First-principles data

[r2SCAN on r2SCAN+rVV10 geometries] clean (001)-oriented monoclinic ZrO₂ surface, surface Zr atom (bonded to 5 O, and to S of the adsorbate; 0.8 Å below the adsorbate-free surface's top heavy atom) beside reacted EtSH (split into C2H5S (on Zr) and H (on O)), coverage 0.93 per nm² (remark: the surface is metastable, as it has a lower form; other products may be lower): Bader charge on Zr in the ground state = 2.58 e, Bader charge of Zr with the core hole (hole charge included) = 2.57 e